Computed values

| Crystal | Case | Method | Remark | Thermodynamic charge-state transition energy (+1/0) measured from the valence band top of 4H-SiC [eV] | Thermodynamic charge-state transition energy (0/-1) measured from the valence band top of 4H-SiC [eV] |
|---|---|---|---|---|---|
| near-interface P_Si in SiO2/4H-SiC (polar faces) | interface 1 (SiO2 on the silicon face, (0001), of 4H-SiC), 3.2 Å into the 4H-SiC | HISS | one site in one model; one charge is only metastable; the same calculation in HSE06 missed its lab check | 3.90 | 3.81 |